- amorphous SiO2 surface with 4.1 fluorine atoms per square nanometer, etch step (*O)SiF3 + CF2(g) → SiF3-CF2-*O (CF2 inserting into the Si-O back bond; once the site has reacted with 2 HF), at a site with one Si that starts bonded to F at 1.56, F at 1.57, F at 1.57 and O at 1.60 Å, whose 1.60 Å bond breaks, 1.45 nm² cell: transition-state theory on HSE06-D3(BJ)//r²SCAN+rVV10 (remark: r2SCAN+rVV10 missed its lab check on barriers; one patch of a glass that a learned potential made; one site of one small amorphous model; the surface is metastable, as it has a lower form) base-10 logarithm of the reaction rate in s⁻¹ per unoccupied site, starting from the gaseous reactant at 1 Torr and 25 °C -13.4, base-10 logarithm of the reaction rate in s⁻¹ per unoccupied site, starting from the gaseous reactant at 1 Torr and 250 °C -7.8, base-10 logarithm of the reaction rate in s⁻¹ per unoccupied site, starting from the gaseous reactant at 1 Torr and 600 °C -4.7, log base 10 of the per-second reaction rate constant of the adsorbed species at 25 °C -6.8, log base 10 of the per-second reaction rate constant of the adsorbed species at 250 °C 0.0
- (0001) surface of β-Si3N4 covered with 6.0 F/nm² and 6.0 NH/nm², ligand transfer F* + In(CH3)3 → CH3* + InF(CH3)2, which hands CH3 to a top Si atom (originally bonded to 3 N and 1 F), 1.50 nm² cell: transition-state theory on ωB97M-V//r²SCAN+rVV10 (remark: r2SCAN+rVV10 missed its lab check on barriers; a higher saddle may lie on the way) log10 of the rate per vacant site in s⁻¹ for barrier crossing from the gas phase, 1 Torr and 150 °C -17.1, log10 of the rate per vacant site in s⁻¹ for barrier crossing from the gas phase, 1 Torr and 250 °C -14.1, log10 of the rate per vacant site in s⁻¹ for barrier crossing from the gas phase, 1 Torr and 350 °C -12.0, log10 of the kinetic constant in s⁻¹ for the adsorbed molecule passing over the barrier at 150 °C -11.0, log10 of the kinetic constant in s⁻¹ for the adsorbed molecule passing over the barrier at 250 °C -6.8, log10 of the kinetic constant in s⁻¹ for the adsorbed molecule passing over the barrier at 350 °C -4.0